Simulation summary

Compound; Symmetry; System; Method; Remark; Result
Al2BrClTe2; Cm, #8; neutral point defect Br_i, relative to the pure elements, supercell of 36 atoms; rVV10; doubtful; defect formation energy 0.3 eV
Al2As3In; Cmc21, #36; neutral point defect Al_As (next to 2 Al and 2 In), relative to the pure elements, supercell of 36 atoms; r2SCAN+D3(BJ)-ATM; doubtful: it includes the strain energy of another functional's geometry; defect formation energy 3.6 eV
CsCl-type AlNi; -; point defect Ru_Ni, on 1 of 16 sublattice sites; DFT-r2SCAN; -; "lattice constant a 2.871 Å; mean distance from the doped site to its 8 nearest neighbours 2.520 Å; change in volume per atom 1.034 %"
AgLa4Mg3; P4/mmm, #123; point defect Pd_Ag, on 1 of 4 sublattice sites; r2SCAN+SOC; -; density of states within about 0.4 eV of the Fermi level 0.945 states/eV per atom
(110)-oriented GaMn2W surface; Fm-3m, #225; 6.2 Å thick film; DFT-r2SCAN; doubtful; work function 4.6 eV
CoPdSb2; P-3m1; (10-10) surface, 10.3 Å film; DFT-PBEsol; -; work function 4.6 eV
Be2Se5Zn3; R3m, #160; -; DFT-r2SCAN; -; "computed widest gap near the Fermi level 2.499 eV; computed gap between filled and empty levels 2.499 eV"
FeRh2S4; I41/amd, #141; point defect Br_S, on 1 of 16 sublattice sites; HISS; -; "net spin moment of the cell 15 μB; largest spin moment on one atom 3.188 μB"